{"formula": "gaseous CoCp(CO)(NMe3)", "xc": "ωB97M(2)//PBE0-D3(BJ)", "remark": "a ground state's spin is unsure", "energy of the singlet relative to the triplet [kJ/mol]": -108.5}
{"formula": "Al at the (20-21)[1-210] symmetric tilt grain boundary in hcp Ru", "case": "substituting for Ru, 1.39 solute atoms per nm²", "xc": "PBEsol + Landauer transport", "remark": "the same calculation in r2SCAN missed its lab check on pure metals' clean boundaries; may not be converged", "specific resistance added to the clean boundary's [fΩ m²]": 0.099, "specific resistance [fΩ m²]": 0.571, "mean electron reflection probability [%]": 46.0, "Landauer conductance per area [×10¹⁵ S/m²]": 0.8063}
{"formula": "first-order saddle point on the gas-phase protolysis pathway from WCl5 + HI to WCl4I + HCl", "case": "on the doublet surface", "xc": "ωB97X-D3(BJ)", "H-Cl distance (forming bond) [Å]": 1.68, "H-Cl Mayer bond order (forming bond)": 0.33}
{"formula": "m-HfO2", "case": "sulfur–vacancy defect pair (S_O–V_O), charge 0, on the O site with 3 Hf at 2.04 to 2.14 Å, atom: Hf with 5 O at 2.03 to 2.32 Å and 1 S at 2.36 Å, 2.2 Å from the defect", "xc": "r²SCAN ΔSCF", "remark": "such values missed their lab check, which had only other elements; the frozen core may make Hf's shifts 10 to 20% too large", "core-level Hf 4f binding-energy shift (relative to the perfect crystal) [eV]": -1.05, "initial-state part of the Hf 4f shift (relative to the perfect crystal) [eV]": -0.48, "final-state (screening) part of the Hf 4f shift (relative to the perfect crystal) [eV]": -0.57}
{"formula": "hydroxylated α-cristobalite SiO2(101) with 4.9 single silanols per nm²", "case": "reaction O-MoOCl3* + H2O → O-MoOCl2(OH)* + HCl (co-reactant's ligand exchange; following O-H* + MoOCl4 → O-MoOCl3* + HCl; the grafted Mo is bonded to one O of the surface), 1.63 nm² surface cell", "xc": "transition-state theory on HSE06-D3(BJ)//r²SCAN+rVV10", "remark": "r2SCAN+rVV10 missed its lab check on barriers; the products lie above the transition state", "log10 of the rate constant of crossing the barrier in s⁻¹ (from the adsorbed state, 300 °C)": 7.7, "log10 of the rate constant of crossing the barrier in s⁻¹ (from the adsorbed state, 400 °C)": 8.4}
{"formula": "amorphous In-Ga-Zn oxide (In:Ga:Zn = 10:1:1)", "case": "O atom (bonded to 4 In; 3.78 Å from the defect) at an O vacancy (charge +2; the missing O was bonded to 4 In; nearest metals In at 2.1 Å, In at 2.3 Å, In at 2.7 Å, In at 2.9 Å and In at 3.2 Å)", "xc": "HSE06 on r²SCAN geometries", "remark": "such values missed their lab check; a learned potential made the glass", "quadrupole coupling C_Q of ¹⁷O [MHz]": -2.61}
{"formula": "YAG (Y3Al5O12)", "sg": "Ia-3d", "case": "Ge on Y's site, with the pure elements as reservoirs", "xc": "rev-vdW-DF2 with HSE06 band edges", "remark": "not checked against measurements", "formation energy with Fermi level in mid gap [eV]": 7.61, "most stable charge with Fermi level in mid gap [e]": -1}
{"formula": "CdSe", "sg": "F-43m", "case": "three-layer (111) twin lamella, for the pair of bounding faces", "xc": "HSE06 on r²SCAN geometries", "remark": "not checked against measurements", "fault energy [mJ/m²]": -1.0}